Computed values

MgCl2, sheet, +1% biaxial strain in its plane by WC -> minimum optical phonon frequency ω_min at the Γ point (imaginary modes negative) 153.6 1/cm
ordered Mo0.75W0.25Te2 (space group Imm2) by rev-vdW-DF2 -> minimum optical phonon frequency ω_min at the Γ point (imaginary modes negative) 21.72 1/cm